[harmonic transition-state theory on optB88-vdW//rev-vdW-DF2] N₂H₄* dissociation to 2 NH₂* on the Mo(110) surface covered with 12.5 CO per nm², supercell area of 1.12 nm² (remark: the same calculation in rev-vdW-DF2 missed its lab check on clean surfaces' barriers; any barrier to entering the layer is left out): log10 of the reaction probability per collision from the gas (300 °C, if the layer doesn't block it) = -2.4
[DFT-HSE06] Co on Si's site near the interface of pseudomorphic Si0.75Ge0.25 on Si(001), 2.1 Å from interface 1 on the Si₀.₇₅Ge₀.₂₅ side, site with 4 Si neighbors (remark: one site in one model): net spin moment (charge state 0) = 1 μB, length of the Co atom's shortest bond, to Si (charge state 0) = 2.317 Å, intrinsic atomic orbital (IAO) charge of the Co atom (charge state 0) = 0.61 e, largest Hirshfeld spin of one atom, on Co (charge state 0) = 1.72 μB
[RPBE] PtAl2 [Fm-3m], fluorite-type structure, under a constant hydrostatic pressure of 8 GPa, in shear on (001) along [110], other stresses relaxed, stress and strain counted from the hydrostatic state (remark: past the first instability in r2SCAN): true shear stress (at 10.5% shear strain) = 4.21 GPa, true shear stress (at 14% shear strain) = 5.17 GPa, true shear stress (at 17.5% shear strain) = 5.48 GPa, true shear stress (at 21% shear strain) = 5.70 GPa, true shear stress (at 24.5% shear strain) = 5.86 GPa, true shear stress (at 28% shear strain) = 5.75 GPa
[DFT-HSE06] monoclinic HfO2 [P21/c], C on O's site next to interstitial Li, charge 0, spin 1/2, on the O site with 4 Hf at a mean 2.20 Å, about C1 symmetry: net spin on all the C atoms = 0.70 electrons, net spin on all the Hf atoms = 0.12 electrons, net spin on all the Li atoms = 0.00 electrons, net spin on all the O atoms = 0.19 electrons
[DD-r2SCAN + one-dimensional multiphonon theory with HSE06 coupling] hexagonal GaN, H–Mn complex (Hᵢ–Mn_Ga), M_tot = 4 μ_B at q = +1, M_tot = 5 μ_B at q = 0 (remark: from an extrapolated curve; such values missed their lab check badly, and real capture can be far faster): direct multiphonon capture cross-section at 300 K (hole capture at charge 0) = 1.2e-15 cm²
[DFT-r2SCAN] amorphous indium-zinc oxide (5:1 In:Zn), In atom (bonded to 5 O at 2.02 to 2.21 Å), defect-free, melt-quenched sample 7 (remark: such values missed their lab check, which had only other elements; a learned potential made the glass): quadrupole coupling C_Q of ¹¹⁵In = -135 MHz, field-gradient asymmetry η = 0.46
[optB88-vdW//rev-vdW-DF2] atomic Al adsorbed on Ru(0001) precovered with 13.2 Al per nm², 1.59 nm² cell (remark: the same calculation in rev-vdW-DF2 missed its lab check on clean surfaces; the surface itself rearranges; the search may have missed a lower arrangement of the layer): formation energy (against Al(s)) = -0.57 eV
[r2SCAN+rVV10] bare W(110), C atom (in C2H6Al; bonded to 3 H and Al) of the adsorbed product of the step AlHMe2 → AlMe2* + H*, coverage 0.88 per nm² (remark: the product may have lower forms): bond length C-H = 1.09 Å, bond length C-Al = 1.95 Å, height above the adsorbate-free surface's top heavy atom = 3.9 Å
[a mean-field microkinetic model on r2SCAN+rVV10//rev-vdW-DF2 (worse than guessing on published processes)] thermal ALD of Pt on Pt(111) from Pt(CH3)3Cp, then CH3CH2I, then H2, doses: 10 Pa for 2 s then 100 Pa for 10 s then 100 Pa for 10 s, with 5 s purges (remark: this model missed its lab check; the precursor already loosens a ligand as it lands; the model has no sink for the precursor's carbon, so any that stays limits growth; no growth of Pt; that may be false, as this functional puts deposition too far uphill; not yet steady; a gap in growth may be false, as a full layer can jam in the model): net Pt growth per cycle (200 °C) = 0.018 atoms/nm²
[DFT-PBEsol] SiO₂(101) (α-cristobalite, 4.9 single silanols/nm²), band of the scissor of CH2 bonded to C and N (mixed with the antisymmetric deformation of CH3 bonded to C; 2 modes per cell) at the reacting site after the step O-SiMe3* + SiH2(NEt2)2 → O-SiH2(NEt2)* + SiMe3(NEt2) (earlier: SiMe3(NMe2) binds at O-H and loses NMe2 as HNMe2), 1.6 nm² surface cell (remark: such values missed their lab check in r2SCAN+rVV10; the product may have lower forms): harmonic wavenumber (intensity-weighted mean) = 1428 cm-1
[DFT-HSE06] β-Ga₂O₃ [No. 12], O–Ge complex (Oᵢ–Ge_Ga), charge 0, spin 1/2, on the Ga site with 4 O at a mean 1.84 Å, about C1 symmetry, nucleus: O with 1 Ge at 1.80 Å and 2 Ga at 1.92 to 1.94 Å, 2.47 Å from the atom with the most spin (remark: this charge is never the stable one): net p spin on the atom (in its PAW sphere) = 0.023 electrons
[r2SCAN molecular dynamics] InP [F-43m], recoiling P atom, bonded to 4 In, 144-atom cell at 0 K, kicked along [-0.08 -1 -0.75], 33° from pointing at a bonded neighbour, on a line that passes 0.7 Å from the P atom 4.1 Å ahead (remark: not checked against measurements; may depend on what counts as a vacant site): threshold displacement energy (for a Frenkel pair, not necessarily of the struck atom) = 16.4 eV
[rev-vdW-DF2] amorphous InGaZnO₄ with a surface OH density of 6.9 nm⁻², band of the bend of OH bonded to Ga and In (the 2nd highest in wavenumber of 3 such; one mode per cell) at the reacting site after the step O-H* + O-SiH2(NEt2)* → (O)2SiH2* + HNEt2 (earlier: SiH2(NEt2)2 binds at O-H and loses NEt2 as HNEt2), 1.2 nm² surface cell (remark: not checked against measurements; one small patch, and a learned potential made the glass; the product may have lower forms): infrared intensity (per cell, field normal to the surface) = 0.0 km/mol
[PBEsol on r2SCAN geometries] an extra Ga atom in amorphous Ta4N5, relaxed from the largest voids, mean over sites (remark: the same calculation in r2SCAN missed its lab check; a learned potential made the glass; an estimate, as the glass settled further at some sites; some hops end in hardly any well; other atoms move most in some hops; some hops don't start from their lowest state; single hops understate the barrier to diffusion): solution energy at the easiest hop's saddle (against bulk Ga) = 2.02 eV
[HSE06 ΔSCF on r2SCAN geometries] zinc-blende GaAs [No. 216], Se–As complex (Se_As–As_Ga), charge +1, atom: Se with 3 Ga at 2.45 to 2.46 Å and 1 As at 3.02 Å, part of the defect (remark: such values missed their lab check, which had only other elements; one k-point can split like atoms by about 0.3 eV): core-level Se 3d binding-energy shift (relative to Se on As's site at charge +1) = -0.89 eV
[harmonic transition-state theory on r2SCAN+rVV10//rev-vdW-DF2] bond-breaking step that turns adsorbed CH₃CCH into adsorbed CH₂CCH plus hydrogen adatom on Al/Ru-terminated RuAl(110) (remark: the same calculation in rev-vdW-DF2 missed its lab check on barriers; the slab's lower magnetic state isn't used): log10 of the forward rate constant in s⁻¹ (200 °C) = 5.2, log10 of the forward rate constant in s⁻¹ (300 °C) = 6.6, log10 of the forward rate constant in s⁻¹ (400 °C) = 7.6, log10 of the backward rate constant in s⁻¹ (300 °C, per site at unit coverages) = 7.8, log10 of the reaction probability per collision from the gas (300 °C) = 0.0
[PBEsol on r2SCAN+rVV10 geometries] a shorted capacitor of polar (Pca21) ZrO2 (001) between Mo(110) electrodes, 8 cation planes thick, bcc Mo strained to fit the film, abrupt single-domain model, polarization counted from cubic fluorite, with 1/2 O added for each outermost cation at its top interface, at the bottom electrode (remark: the same calculation in r2SCAN+rVV10 missed its lab check; includes any change in the interface's bonding): change in the electron barrier on polarization switching (pointing away from the electrode minus toward it) = -0.06 eV
[r2SCAN with a full core hole] amorphous indium-zinc oxide (1:3 In:Zn), O atom (neighbours Zn at 1.86 Å (which has 3 O), Zn at 1.95 Å (4 O), Zn at 2.02 Å (4 O), Zn at 2.12 Å (5 O); 2.69 Å from the defect) at an O vacancy (charge +2; the missing O was bonded to 1 In and 3 Zn; nearest metals Zn at 2.2 Å, Zn at 2.4 Å, Zn at 2.4 Å, In at 2.6 Å and Zn at 3.1 Å), broadened by 1 eV, energy scale aligned to the experimental peak of ZnO (remark: not checked against measurements; a learned potential made the glass): peak cross-section of the O K-edge absorption (1st of 5 peaks) = 0.97 Mb, peak cross-section of the O K-edge absorption (2nd of 5 peaks) = 0.63 Mb, peak cross-section of the O K-edge absorption (3rd of 5 peaks) = 0.54 Mb, peak cross-section of the O K-edge absorption (4th of 5 peaks) = 0.63 Mb, peak cross-section of the O K-edge absorption (5th of 5 peaks) = 0.60 Mb
[DD-PBE0 on HSE06 geometries] wurtzite AlN [No. 186], Ga–Ca complex (Ga_Al–Ca_Al), charge 0, spin 1/2, about C1 symmetry, nucleus: Al with 4 N at 1.87 to 1.90 Å, 4.51 Å from the atom with the most spin: quadrupole coupling eQVzz/h of ²⁷Al = -2.37 MHz, net spin on the atom (in its Voronoi cell) = 0.005 electrons
[DFT-PBEsol] lone S ad-atom on Cu(110) (remark: not checked against measurements): adsorption energy from the free atom (negative if bound) = -5.400 eV
[r2SCAN ΔSCF on r2SCAN+rVV10 geometries] F/Si(100)-(2×1) (1 ML, one F per dimer atom), F atom (in F4S, which has no bond to the surface; bonded to S; F-S 1.55 Å; one of 2 alike) of reacted SF6 (split into F4S (with no bond to the surface) and 2 × F (on Si)), θ = 0.85 nm⁻² (remark: its lab check passed, but had no case like this; other products may be lower; less sure, as electrons probably drifted into a level that the hole pulls down): core-level F 1s binding energy (from the vacuum level of the adsorbate-free surface, calibrated to one measured line) = 694.31 eV
[r2SCAN+rVV10] bulk solid ZnF₂ [P42/mnm], etch reaction ZnF2(s) + 2 CH3COOH(g) → Zn(CH3COO)2(g) + 2 HF(g): overall reaction energy per atom removed = 2.29 eV
[DFT-r2SCAN] Ge on Hf's site near the interface of monoclinic HfO2(001) on amorphous SiO2, in monoclinic HfO₂, 0.5 Å from interface 2, at a 7-O coordinated site (remark: one site in one model; a metastable level in HSE06; the same calculation in HSE06 missed its lab check): transition level above valence band of monoclinic HfO2 (0/-1) = 3.67 eV, transition level above valence band of monoclinic HfO2 (-1/-2) = 3.03 eV
[CCSD(T) with measured sublimation enthalpies and rev-vdW-DF2's formation energy of the solid] overall reaction Ti(N(CH₃)₂)4(g) + 2 SiH₃N(CH₃)₂(g) → TiSi₂(s) + 4 HN(CH₃)₂(g) + 2 CH₃NCH₂(g) + 2 H₂(g): reaction enthalpy at 298 K = 2.38 eV